Compound & Symmetry & Functional & Remark & Energy of mixing from WSi2 and WGe2 in the I4/mmm structure [meV/atom] \\
\hline
ordered WSi$_{1.75}$Ge$_{0.25}$ & Imm2 & BLYP & doubtful: it includes the strain energy of another functional's geometry & 11.93 \\